First-principles data

NASICON-type CaTi4(PO4)6, absolute temperature 300 K by r²SCAN → median phonon mean free path for heat conduction 3.2 nm, median τph (heat carriers) 1.4 ps
Ba2CaB6O12 (R-3c), absolute temperature 300 K by r²SCAN → median phonon mean free path for heat conduction 29 nm, median τph (heat carriers) 7.1 ps
Na2Zn(PO4)(OH) (P21/c), at 300 K by r²SCAN → median phonon mean free path for heat conduction 16 nm, median τph (heat carriers) 6.0 ps
MgCoP4O12 (C2/c), absolute temperature 300 K by r²SCAN+U → median phonon mean free path for heat conduction 21 nm, median τph (heat carriers) 5.7 ps